r²SCAN+rVV10 run on bare W(110) surface, tetrakis(tert-butoxo)hafnium adsorbed on a full inhibitor layer of butanethiol (bound by BuSH → C4H9* + S* + ½ H2; 2.7 per nm²), less one molecule per cell,, 1.48 nm² cell finished: shortest hydrogen–tungsten distance, from the molecule to the surface = 3.05 Å, elevation of the precursor's Hf above the highest non-hydrogen atom of the undisturbed layer = 1.7 Å, net Bader charge of the adsorbed molecule = -0.06 e